DFT results

Crystal  Space group  Method  Phonon energy at which the cumulative resistivity at 77 K reaches 50% of its total [meV]
α-ThSi2-type LaSi2  I4_1/amd  r2SCAN meta-GGA  14
orthorhombic ErNiAl4  Cmcm  r2SCAN meta-GGA  13
tetragonal MgPt5As  P4/mmm  r2SCAN meta-GGA  11
C49 HfSi2  Cmcm  r2SCAN meta-GGA  16
LaYZn2Ge2  P63/mmc  r2SCAN meta-GGA  15
NbW6Mo  P4/mmm  PBEsol + spin-orbit coupling  20
Ti2CN  R-3m  r2SCAN meta-GGA  27
tetragonal DyRuAsO  P4/nmm  r2SCAN meta-GGA  8.8
tetragonal RhHf2N2  I4/mmm  PBEsol + spin-orbit coupling  14
tetragonal Nb5Cu4Si4  I4/m  r2SCAN meta-GGA  20
L12 TaRh3  Pm-3m  PBEsol + spin-orbit coupling  20
MgB  R-3m  r2SCAN meta-GGA  26
B2 MgRh  -  r2SCAN meta-GGA  13
CsCl-type YTl  Pm-3m  r2SCAN meta-GGA  6.8
hexagonal PrPdCd  P-62m  r2SCAN meta-GGA  9.6
cubic PdIn  Pm-3m  r2SCAN meta-GGA  7.6
trigonal Zr3CN2  P-3m1  r2SCAN meta-GGA  21
orthorhombic DyNiIn2  Cmcm  r2SCAN meta-GGA  10
hexagonal YTaB4  P6/mmm  PBEsol + spin-orbit coupling  21
hexagonal Hf4AlSnC2  P-6m2  r2SCAN meta-GGA  15
tetragonal ZrNi2Al5  I4/mmm  r2SCAN meta-GGA  18
hexagonal TiAs  P6_3/mmc  r2SCAN meta-GGA  20
tetragonal YTiPt6  P4/mmm  r2SCAN meta-GGA  12
1T-NiTe2  -  PBEsol + spin-orbit coupling  11
BaRh2P2  I4/mmm  r2SCAN meta-GGA  11
hexagonal Ho3Rh9Sn3Si2  P-62m  r2SCAN meta-GGA  9.1
tetragonal TaGa3  I4/mmm  r2SCAN meta-GGA  13
tetragonal Nb2Ni  I4/mcm  r2SCAN meta-GGA  16
MgCu4In  F-43m  r2SCAN meta-GGA  12
tetragonal YPd2Ge2  I4/mmm  r2SCAN meta-GGA  9.4
cubic MgPdBi  F-43m  r2SCAN meta-GGA  10
orthorhombic Y2Au  Pnma  PBEsol + spin-orbit coupling  9.2